Simulation summary

FePtNi2 (space group Fm-3m) by MACE-MPA-0 (machine-learned potential) => cell volume per atom 12.7 Å³/atom